We ran DFT (r2SCAN) on LaC8 [P6/mmm] and found that its lattice parameter a is 4.983 angstrom, its lattice parameter c is 4.732 angstrom, its mass density is 3.835 g/cm³, its average distance from each atom to its closest neighbor is 1.580 angstrom and its minimum interatomic distance is 1.431 angstrom.

We ran DFT (r2SCAN) on YZr2N3 [No. 139] and found that its average volume per atom is 12.8 Å^3/atom.